Simulation summary

We ran HISS on a regular near-interface Si-Si bond in SiO₂/Si(001) after S addition (model 2) (depth in Si = 1.9 Å, relative to interface 1) (remark: one site in one model; the passivant doesn't stay bonded at the defect; the defect moves or rebonds away from this site; not checked against measurements) and found that its passivation reaction energy (negative if exothermic) exchanging atoms with orthorhombic S8 (Fermi level at mid-gap of Si) is -0.57 eV and its passivation reaction energy (negative if exothermic) from H2S, releasing H2 (Fermi level at mid-gap of Si) is -0.07 eV.
We ran r2SCAN meta-GGA on a Si dangling bond (backed by three N) with added S near the interface of SiO2 on Si3N4 (2.0 Å into the a-Si₃N₄ from interface 1) (remark: one site in one model; the site was built around H, so may be tight; a lower structure may be missing; not checked against measurements) and found that its passivation reaction energy (negative if exothermic) exchanging atoms with orthorhombic S8 (Fermi level at mid-gap of amorphous Si3N4) is -1.89 eV and its passivation reaction energy ΔE (reactant H₂S, product H₂, negative if exothermic), EF at amorphous Si₃N₄ midgap is -1.61 eV.
We ran HISS on near-interfacial V_O defect with one S atom added, a-SiO₂ on a-InGaZnO₄, model #2 (6.6 Å into the a-InGaZnO₄ from interface 1) (remark: one site in one model; a nearby site is lower; a lower state of another sort isn't counted; a lower structure may be missing; not checked against measurements) and found that its passivation reaction energy (negative if exothermic) exchanging atoms with orthorhombic S8 (Fermi level at mid-gap of amorphous InGaZnO4) is -1.15 eV and its passivation reaction energy ΔE (reactant H₂S, product H₂, negative if exothermic), EF at amorphous InGaZnO₄ midgap is -0.65 eV.